CsNpZrTe₅ (cesium neptunium zirconium telluride) (Pmma) was studied in r²SCAN+rVV10, where its unsigned on-site spin magnetic moment (Np, w/ SOC) equals 3.45 Bohr magnetons and its unsigned on-site spin magnetic moment (Te, w/ SOC) equals 0.08 Bohr magnetons.